DFT results

1. bismuth magnesium manganese oxide Bi₂MgMnO₆ in R3: r2SCAN+U and HSE06 stiffness coefficient c11 234 GPa, stiffness coefficient c12 111 GPa, stiffness coefficient c13 51.2 GPa, stiffness coefficient c33 169 GPa, stiffness coefficient c44 57.1 GPa, stiffness coefficient c14 12.2 GPa
2. La₃(TeO₆)(BO₃) in P6₃: DFT-r2SCAN stiffness coefficient c11 172 GPa, stiffness coefficient c12 80.1 GPa, stiffness coefficient c13 85.4 GPa, stiffness coefficient c33 169 GPa, stiffness coefficient c44 54.8 GPa
3. indium gallium antimonide InGa₂Sb₃ in Cc: r2SCAN+rVV10 and r2SCAN stiffness coefficient c11 97.6 GPa, stiffness coefficient c12 33.1 GPa, stiffness coefficient c13 26.5 GPa, stiffness coefficient c22 98.1 GPa, stiffness coefficient c23 26.6 GPa, stiffness coefficient c33 103 GPa
4. YAgTeSe in P2₁: r2SCAN+rVV10 and r2SCAN stiffness coefficient c11 73.9 GPa, stiffness coefficient c12 42.4 GPa, stiffness coefficient c13 42.6 GPa, stiffness coefficient c22 84.3 GPa, stiffness coefficient c23 41.0 GPa, stiffness coefficient c33 79.7 GPa
5. lanthanum indium sulfide La₃InS₆ in Cmc2₁: r2SCAN+rVV10 and r2SCAN stiffness coefficient c44 21.7 GPa, stiffness coefficient c55 19.2 GPa, stiffness coefficient c66 20.1 GPa
6. Se₂S in C2: r2SCAN+rVV10 and r2SCAN stiffness coefficient c11 22.3 GPa, stiffness coefficient c12 6.9 GPa, stiffness coefficient c13 18.6 GPa, stiffness coefficient c22 19.1 GPa, stiffness coefficient c23 18.2 GPa, stiffness coefficient c33 96.6 GPa
7. TeO₂ in Fdd2: DFT-r2SCAN stiffness coefficient c44 5.0 GPa, stiffness coefficient c55 11.6 GPa, stiffness coefficient c66 108 GPa
8. La₂Ag₂O₂TeSe in P4mm: DFT-r2SCAN stiffness coefficient c11 138 GPa, stiffness coefficient c12 49.8 GPa, stiffness coefficient c13 48.8 GPa, stiffness coefficient c33 84.3 GPa, stiffness coefficient c44 31.4 GPa, stiffness coefficient c66 43.3 GPa
9. cadmium phosphide CdP₂ in I4₁22: DFT-r2SCAN stiffness coefficient c11 64.7 GPa, stiffness coefficient c12 45.6 GPa, stiffness coefficient c13 37.8 GPa, stiffness coefficient c33 115 GPa, stiffness coefficient c44 41.4 GPa, stiffness coefficient c66 42.4 GPa
10. manganese indium gallium fluoride MnInGaF₆ in P312: r2SCAN+U and HSE06 stiffness coefficient c11 75.8 GPa, stiffness coefficient c12 50.4 GPa, stiffness coefficient c13 25.3 GPa, stiffness coefficient c33 34.8 GPa, stiffness coefficient c44 9.8 GPa, stiffness coefficient c15 3.9 GPa
11. AlBS₃ in Cmc2₁: r2SCAN+rVV10 and r2SCAN stiffness coefficient c11 202 GPa, stiffness coefficient c12 15.0 GPa, stiffness coefficient c13 28.1 GPa, stiffness coefficient c22 45.0 GPa, stiffness coefficient c23 8.7 GPa, stiffness coefficient c33 226 GPa
12. HgAsP in R3m: r2SCAN+rVV10 and r2SCAN stiffness coefficient c11 100 GPa, stiffness coefficient c12 23.2 GPa, stiffness coefficient c13 11.2 GPa, stiffness coefficient c33 29.3 GPa, stiffness coefficient c44 4.3 GPa, stiffness coefficient c14 0.7 GPa